Computed values

According to TASK, a Si dangling bond (backed by three C) with B in place of the Si near the interface of nitrided SiO2 on the polar faces of 4H-SiC (d = 0.7 Å into 4H-SiC, interface 1, 4H-SiC (0001) (Si face)/nitrided SiO₂) (remark: one site in one model; shallow levels aren't counted) has a stable charge across the gap of 4H-SiC of 0.00 e. At the harmonic transition-state theory on optB88-vdW//rev-vdW-DF2 level, the MoI₃–I bond-breaking step MoI₄* → MoI₃* + I* on Si-terminated Mo₃Si(110) with 3.7 N(CH₃)₂ nm⁻² preadsorbed (periodic surface cell of 1.35 square nanometres) (remark: the same calculation in rev-vdW-DF2 missed its lab check on clean surfaces' barriers; the barrier may be too high, as the path starts above the reactants' lowest state; the layer rearranges into a higher form than its reference, and a lower one may exist; the search may have missed a lower arrangement of the layer; any barrier to entering the layer is left out; may be too fast, as any rise to the separated fragments isn't counted) shows a log10 of the reaction probability per collision from the gas (300 °C, if the layer doesn't block it) of -2.2.